{"compound": "Ti6CoPt", "space_group": "I4/mmm", "system": "+1% biaxial strain in the (001) plane", "method": "DFT-PBEsol", "energy relative to the unstrained cell [meV/atom]": 1.932, "mean in-plane stress, positive in tension [GPa]": 1.996}
{"compound": "HgZn3S2Se2", "space_group": "R3m", "system": "-1% biaxial strain in the (0001) plane", "method": "MACE-MPA-0 (machine-learned potential)", "energy relative to the unstrained cell [meV/atom]": 1.466, "mean in-plane stress, positive in tension [GPa]": -1.018}
{"compound": "AgC2N3", "space_group": "Pnma", "system": "+2.4% biaxial strain in the (100) plane", "method": "DFT-PBEsol", "energy relative to the unstrained cell [meV/atom]": 0.157, "mean in-plane stress, positive in tension [GPa]": 0.273}
{"compound": "Pb4SSe2Te", "space_group": "F222", "system": "+3% biaxial strain in the (110) plane, other dimensions held", "method": "PET-OMAD-S (machine-learned potential)", "energy relative to the unstrained cell [meV/atom]": 16.68, "mean in-plane stress, positive in tension [GPa]": 2.861}
{"compound": "In3Ag2Co2Sb3", "space_group": "P3m1", "system": "-1.2% uniaxial strain along [1-100]", "method": "PET-OMat-S (machine-learned potential)", "energy relative to the unstrained cell [meV/atom]": 0.632, "uniaxial stress, positive in tension [GPa]": -0.716}
{"compound": "Sr2TaNO3", "space_group": "Immm", "system": "-1.5% biaxial strain in the (001) plane", "method": "PET-OMat-S (machine-learned potential)", "energy relative to the unstrained cell [meV/atom]": 6.590, "mean in-plane stress, positive in tension [GPa]": -4.862}
{"compound": "NiAs-type BaO", "space_group": "P63/mmc", "system": "-2.4% biaxial strain in the (11-20) plane", "method": "WC", "energy relative to the unstrained cell [meV/atom]": 9.815, "mean in-plane stress, positive in tension [GPa]": -3.207}
{"compound": "L12 Pt3Ga", "space_group": "Pm-3m", "system": "+4.5% shear strain between [110] and [001]", "method": "PET-OMat-S (machine-learned potential)", "energy relative to the unstrained cell [meV/atom]": 8.457, "shear stress [GPa]": 3.930}
{"compound": "Zn3SnHg2S6", "space_group": "P1", "system": "-2.4% uniaxial strain along [100]", "method": "DFT-PBEsol", "energy relative to the unstrained cell [meV/atom]": 1.932, "uniaxial stress, positive in tension [GPa]": -1.086}
{"compound": "AlB2-type MnB2", "system": "+1.12% shear strain between [1-100] and [0001]", "method": "MACE-MPA-0 (machine-learned potential)", "energy relative to the unstrained cell [meV/atom]": 0.537, "shear stress [GPa]": 2.149}
{"compound": "ZnSnSCl2", "space_group": "Cmcm", "system": "-1.6% uniaxial strain along [001]", "method": "rev-vdW-DF2", "energy relative to the unstrained cell [meV/atom]": 0.854, "uniaxial stress, positive in tension [GPa]": -0.753}
{"compound": "LaYScAlO6", "space_group": "R3", "system": "-1.5% uniaxial strain along [11-20], other dimensions held", "method": "DFT-PBEsol", "energy relative to the unstrained cell [meV/atom]": 2.817, "uniaxial stress, positive in tension [GPa]": -4.556}
{"compound": "Mo7Co6", "space_group": "R-3m", "system": "+3% uniaxial strain along [1-100]", "method": "CHGNet 0.3.0 (machine-learned potential)", "energy relative to the unstrained cell [meV/atom]": 5.292, "uniaxial stress, positive in tension [GPa]": 4.162}
{"compound": "Sc6TeSe", "space_group": "Amm2", "system": "+2% biaxial strain in the (001) plane", "method": "DFT-PBEsol", "energy relative to the unstrained cell [meV/atom]": 8.268, "mean in-plane stress, positive in tension [GPa]": 2.865}
{"compound": "rock-salt GaTe", "space_group": "Fm-3m", "system": "+0.75% uniaxial strain along [001]", "method": "MACE-MPA-0 (machine-learned potential)", "energy relative to the unstrained cell [meV/atom]": 0.324, "uniaxial stress, positive in tension [GPa]": 0.524}
{"compound": "ZrW2NbC4", "space_group": "C2/m", "system": "+2.4% biaxial strain in the (001) plane, other dimensions held", "method": "PET-OMat-S (machine-learned potential)", "energy relative to the unstrained cell [meV/atom]": 28.08, "mean in-plane stress, positive in tension [GPa]": 15.54}
{"compound": "Ta4Nb7", "space_group": "P-1", "system": "-0.5% biaxial strain in the (001) plane", "method": "PET-MAD-S 1.6 (machine-learned potential)", "energy relative to the unstrained cell [meV/atom]": 0.309, "mean in-plane stress, positive in tension [GPa]": -0.489}
{"compound": "cubic double perovskite Ba2YNbO6", "system": "+1% uniaxial strain along [111], other dimensions held", "method": "DFT-PBEsol", "energy relative to the unstrained cell [meV/atom]": 0.909, "uniaxial stress, positive in tension [GPa]": 2.284}
{"compound": "scrutinyite (PbO2)", "system": "-2.4% uniaxial strain along [100], other dimensions held", "method": "BEEF-vdW", "energy relative to the unstrained cell [meV/atom]": 4.556, "uniaxial stress, positive in tension [GPa]": -3.829}
{"compound": "Li7NbO6", "space_group": "R3", "system": "+2% biaxial strain in the (11-20) plane", "method": "MACE-MPA-0 (machine-learned potential)", "energy relative to the unstrained cell [meV/atom]": 4.141, "mean in-plane stress, positive in tension [GPa]": 3.389}
{"compound": "TaMoN", "space_group": "P4/nmm", "system": "+2% uniaxial strain along [001], other dimensions held", "method": "PET-OMAD-S (machine-learned potential)", "energy relative to the unstrained cell [meV/atom]": 7.929, "uniaxial stress, positive in tension [GPa]": 10.09}
{"compound": "BaCu2SiSe4", "space_group": "I222", "system": "+1.6% uniaxial strain along [100], other dimensions held", "method": "DFT-r2SCAN", "energy relative to the unstrained cell [meV/atom]": 1.637, "uniaxial stress, positive in tension [GPa]": 1.422}
{"compound": "La3Cu3Bi4", "space_group": "I-43d", "system": "-1% uniaxial strain along [110]", "method": "DFT-PBEsol", "energy relative to the unstrained cell [meV/atom]": 0.966, "uniaxial stress, positive in tension [GPa]": -1.229}
{"compound": "Cu2ZnO4", "space_group": "I41/a", "system": "+2.4% biaxial strain in the (001) plane, other dimensions held", "method": "DFT-PBEsol", "energy relative to the unstrained cell [meV/atom]": 10.29, "mean in-plane stress, positive in tension [GPa]": 7.191}
{"compound": "K2TeBrCl5", "space_group": "I4mm", "system": "+2.4% uniaxial strain along [100]", "method": "DFT-PBEsol", "energy relative to the unstrained cell [meV/atom]": 0.434, "uniaxial stress, positive in tension [GPa]": 0.373}
{"compound": "NaSrHgBi", "space_group": "F-43m", "system": "-1.5% biaxial strain in the (001) plane", "method": "DFT-r2SCAN", "energy relative to the unstrained cell [meV/atom]": 3.057, "mean in-plane stress, positive in tension [GPa]": -1.022}
{"compound": "Na3AuTe2", "space_group": "I4_132", "system": "+3.6% uniaxial strain along [111], other dimensions held", "method": "DFT-PBEsol", "energy relative to the unstrained cell [meV/atom]": 2.744, "uniaxial stress, positive in tension [GPa]": 0.937}
{"compound": "FeCo4Pt", "space_group": "P6/mmm", "system": "+4.5% shear strain between [0001] and [11-20]", "method": "PET-OMat-S (machine-learned potential)", "energy relative to the unstrained cell [meV/atom]": 3.227, "shear stress [GPa]": 1.882}
{"compound": "Mg2GeO4", "space_group": "I-42d", "system": "-1.5% biaxial strain in the (001) plane", "method": "rigid-ion Morse (force field)", "energy relative to the unstrained cell [meV/atom]": 0.681, "mean in-plane stress, positive in tension [GPa]": -0.524}
{"compound": "Hf3Rh2PdAl3", "space_group": "P-62m", "system": "-2% biaxial strain in the (0001) plane", "method": "PET-OMat-S (machine-learned potential)", "energy relative to the unstrained cell [meV/atom]": 4.409, "mean in-plane stress, positive in tension [GPa]": -2.250}
{"compound": "NaLiZnS2", "space_group": "P3m1", "system": "+1.5% biaxial strain in the (0001) plane, other dimensions held", "method": "PET-OMat-S (machine-learned potential)", "energy relative to the unstrained cell [meV/atom]": 2.892, "mean in-plane stress, positive in tension [GPa]": 1.582}
{"compound": "AuAg4CuSn4", "space_group": "Pm", "system": "+2% biaxial strain in the (001) plane, other dimensions held", "method": "DFT-PBEsol", "energy relative to the unstrained cell [meV/atom]": 7.976, "mean in-plane stress, positive in tension [GPa]": 3.104}